Simulation summary

| formula | space group | system | method | result |
|---|---|---|---|---|
| La2HfO5 | C2/c, no. 15 | temp. 300 K | r2SCAN | lattice thermal conductivity κL 2.8 W m⁻¹ K⁻¹; lattice thermal conductivity κl in the absence of isotopic disorder 2.8 W m⁻¹ K⁻¹; polycrystalline lattice thermal conductivity (100 nm grain size) 2.2 W m⁻¹ K⁻¹; lattice thermal diffusivity αL 1.2 mm²/s; volumetric heat capacity at constant volume 2.25 MJ/(m³ K); mode-heat-capacity-weighted average anharmonic linewidth as a percentage of frequency 4.1 |
| Mg2InSbN4 | Pmn2_1, no. 31 | temp. 300 K | r2SCAN | lattice thermal conductivity along the a axis 61 W m⁻¹ K⁻¹; lattice thermal conductivity along the b axis 37 W m⁻¹ K⁻¹; LTC along the c-axis 48 W m⁻¹ K⁻¹ |